Calculated properties

## cobalt gallium germanide Co4Ga3Ge (P4/mmm, No. 123)
HSE06 hybrid DFT results
remark: doubtful
formation energy: -0.11 eV per atom

## W2IrPt (Pmmm)
r2SCAN meta-GGA results
formation energy: -0.25 eV per atom